{"compound": "CaRh2Bi2", "space_group": "P21/m, #11", "method": "r2SCAN", "interband ε2 (3 eV)": 8.3, "interband ε2 (5 eV)": 7.8}
{"compound": "LaYRu", "space_group": "P-62m, #189", "method": "r2SCAN", "interband ε2 (0.5 eV)": 76, "interband ε2 (0.75 eV)": 48, "interband ε2 (1 eV)": 32, "interband ε2 (1.25 eV)": 34, "interband ε2 (1.5 eV)": 35, "interband ε2 (2 eV)": 27}
{"compound": "TiTaSn", "space_group": "I4/mmm, #139", "method": "r2SCAN", "interband ε2 (0.5 eV)": 72, "interband ε2 (0.75 eV)": 49, "interband ε2 (1 eV)": 42, "interband ε2 (1.25 eV)": 29, "interband ε2 (1.5 eV)": 23, "interband ε2 (2 eV)": 16}
{"compound": "Hf3NbPd2", "space_group": "P4/mmm, #123", "method": "r2SCAN", "interband ε2 (3 eV)": 9.9, "interband ε2 (5 eV)": 11}
{"compound": "La3Sc2Ga4", "space_group": "C2/m, #12", "method": "r2SCAN", "interband ε2 (0.5 eV)": 44, "interband ε2 (0.75 eV)": 39, "interband ε2 (1 eV)": 34, "interband ε2 (1.25 eV)": 27, "interband ε2 (1.5 eV)": 24, "interband ε2 (2 eV)": 19}
{"compound": "Ag5S", "space_group": "Cmmm, #65", "method": "r2SCAN", "interband ε2 (3 eV)": 9.0, "interband ε2 (5 eV)": 4.9}
{"compound": "Zr5TaGe4", "space_group": "P4/m, #83", "method": "r2SCAN", "interband ε2 (0.5 eV)": 44, "interband ε2 (0.75 eV)": 30, "interband ε2 (1 eV)": 26, "interband ε2 (1.25 eV)": 23, "interband ε2 (1.5 eV)": 21, "interband ε2 (2 eV)": 17}
{"compound": "Y4PtPTe2", "space_group": "P2/m, #10", "method": "r2SCAN+rVV10", "interband ε2 (3 eV)": 11, "interband ε2 (5 eV)": 10}